DFT results

Task: estimate the DD-RSH-CAM result for Ti substituting for Al in tetragonal GaAlSb2 (P-4m2) (atomically ordered alloy) (remark: this method missed its lab check on levels).
Answer: zero phonon line (hole capture at charge -1) 0.62 eV, relaxation energy (hole capture at charge -1) 0.08 eV, emission peak if radiative (hole capture at charge -1) 0.54 eV and emission width at 300 K (hole capture at charge -1) 0.15 eV

Q: What does HSE06 hybrid DFT give for Ag substituting for Zr in rhombohedral PZT 50/50 (R3m)?
A: The zero phonon line (electron capture at charge -2) is 2.91 eV, the relaxation energy (electron capture at charge -2) is 1.30 eV, the mean phonon energy (electron capture at charge -2) is 60 meV, the classical barrier to nonradiative capture (electron capture at charge -2) is 0.50 eV, the emission peak if radiative (electron capture at charge -2) is 1.61 eV and the emission width at 300 K (electron capture at charge -2) is 0.73 eV.